Calculated properties

[r2SCAN on rescaled PBEsol geometries] CoAl (Pm-3m), free-standing 0.8 nm thick (110) film, 4 atomic layers, with 8.9 F atoms/nm² adsorbed in an ordered layer on the top face (remark: this method missed its lab check on elements' work functions): average work function of the top and bottom surfaces = 5.00 eV
[scalar-relativistic r2SCAN] single gas-phase pair of neutral O and P atoms, lowest-energy spin-unrestricted solution found: mean-square total spin ⟨S²⟩ at a distance of 0.1 Å = 3.75, mean-square total spin ⟨S²⟩ at a distance of 0.125 Å = 3.75, mean-square total spin ⟨S²⟩ at a distance of 0.15 Å = 0.76, mean-square total spin ⟨S²⟩ at a distance of 0.2 Å = 0.76, mean-square total spin ⟨S²⟩ at a distance of 0.25 Å = 0.76, mean-square total spin ⟨S²⟩ at a distance of 0.3 Å = 0.76
[r2SCAN] Y substituting for Al at the (10-14) twin boundary in corundum Al2O3, substituting for Al 2.7 Å from the boundary plane, charge 0, one solute atom per 0.67 nm² (remark: not checked against measurements): energy of the segregated solute minus that of the solute on a substitutional site in bulk Al2O3 = -0.43 eV
[r2SCAN] B substituting for Si at the Σ9 (221)[1-10] symmetric tilt grain boundary in fluorite CoSi2, substituting for Si 0.2 Å from the boundary plane, one solute atom per 1.27 nm² (remark: not checked against measurements): energy of the segregated solute minus that of the solute on a substitutional site in bulk CoSi2 = -1.03 eV
[scalar-relativistic CCSD(T)] an isolated pair of neutral Ga and Ge atoms, lowest electronic state found, relative to the separate atoms (remark: not checked against measurements): interatomic potential at 2.2 Å = -1.946 eV
[r2SCAN+rVV10] bare (100) face of TiC, (dimethylamino)trimethylsilane adsorbed, supercell area of 1.21 nm² (remark: not checked against measurements): E_ads of the molecule (negative = bound) = -1.09 eV
[HSE06-D3(BJ)] NH2/NH-terminated β-Si3N4(10-10) (4.5 NH2 nm⁻², 4.5 NH nm⁻²), band of the wag of NH2 bonded to Si (mixed with the motion of the slab's own bonds; Si-N stretch of NH2 bonded to Si; 6 modes per cell), simulation cell of 1.3 nm² (remark: not checked against measurements; less sure, as it couples to atoms that were held): IIR per cell (E ⊥ surface) = 190 km/mol
[PBE0-D3(BJ)//ωB97X-D3(BJ)] gas-phase oxidative addition RhCp + NH3 → RhH(NH2)Cp (remark: the same calculation in ωB97M-V missed its lab check on activation energies): Δ‡H at 298 K (triplet PES, referenced to separated reactants) = 5.7 kJ mol⁻¹